{"formula": "ScBiS2", "sg": "C2/c, no. 15", "xc": "r2SCAN+rVV10", "remark": "has imaginary modes", "most negative vibrational frequency of the lattice [cm^-1]": -46, "highest lattice vibrational frequency [cm^-1]": 385}